KBe4As2P (space group C2/m, #12) by PBEsol (remark: doubtful: it relaxed to a cell whose proportions differ from the given one's by over 8%) -> E_f -0.25 eV atom⁻¹
TaZrInAl (space group P4mm) by RPA@r2SCAN -> E_f -0.23 eV atom⁻¹
CaLaInSn (space group Amm2, #38) by r2SCAN+SOC -> E_f -0.76 eV atom⁻¹
In4AlN2Sb3 (space group Imm2, #44) by r2SCAN (remark: doubtful) -> E_f 0.02 eV atom⁻¹
Ti3MoRu2 (space group P4/mmm, #123) by SevenNet-0 (machine-learned potential) -> E_f -0.64 eV atom⁻¹
Cs2SF2Br4 (space group I4/mmm, #139) by PBEsol -> E_f -1.39 eV atom⁻¹
Y4Ge2SeS (space group R3m) by r2SCAN -> E_f -1.55 eV atom⁻¹
CaAg5AlGa (space group Cmcm, #63) by LDA (remark: doubtful: it includes the strain energy of another functional's geometry) -> E_f -0.14 eV atom⁻¹
Al3B5N5As3 (space group P3m1) by HSE06 (remark: doubtful: it includes the strain energy of another functional's geometry) -> E_f -0.34 eV atom⁻¹
Ga2Bi2S5 (space group P-3m1, #164) by optB88-vdW (remark: doubtful: it includes the strain energy of another functional's geometry) -> E_f -0.54 eV atom⁻¹
MoAl5 (space group P6322, #182) by PET-OMAD-S (machine-learned potential) -> E_f -0.23 eV atom⁻¹
Co5Ga4Al (space group P4/mmm) by LDA (remark: doubtful: it includes the strain energy of another functional's geometry) -> E_f -0.45 eV atom⁻¹
Cd5ZnSSe5 (space group P3m1, #156) by LDA -> E_f -0.55 eV atom⁻¹
Zn3HgSSe3 (space group Pm) by LDA (remark: doubtful: it includes the strain energy of another functional's geometry) -> E_f -0.53 eV atom⁻¹
Y2PdZn (space group P4/mmm, #123) by r2SCAN-L -> E_f -0.61 eV atom⁻¹
Pb4SnSTe2Se2 (space group C2/m, #12) by AM05 (remark: doubtful: it includes the strain energy of another functional's geometry) -> E_f -0.46 eV atom⁻¹
MnNiS2 (space group P-4m2, #115) by HSE06 (remark: doubtful: it includes the strain energy of another functional's geometry) -> E_f 0.01 eV atom⁻¹
stishovite (SiO2) (space group P42/mnm) by r2SCAN+D3(BJ) (remark: doubtful: it includes the strain energy of another functional's geometry) -> E_f -2.86 eV atom⁻¹; vs measured: formation enthalpy -874.4 kJ/mol (stishovite, 298 K)
Ga2AlAs2Bi (space group P3m1, #156) by r2SCAN -> E_f -0.26 eV atom⁻¹
Ti4CrMoPt2 (space group P4/mmm, #123) by r2SCAN (remark: doubtful: the cells may be in different spin or electronic states, so their differences needn't come from the stated change) -> E_f -0.58 eV atom⁻¹
ordered In0.5Ga0.5Sb (space group Cmmm, #65) by mBEEF (remark: doubtful: it includes the strain energy of another functional's geometry) -> E_f 0.15 eV atom⁻¹
Ca3HfGeO7 (space group I4mm, #107) by SCAN (remark: doubtful: it includes the strain energy of another functional's geometry) -> E_f -3.08 eV atom⁻¹
lead thiosilicate (Pb2SiS4) (space group P21/m, #11) by PBEsol -> E_f -0.63 eV atom⁻¹
Nb2PbC (space group P63/mmc, #194) by AM05 (remark: doubtful: it includes the strain energy of another functional's geometry) -> E_f -0.35 eV atom⁻¹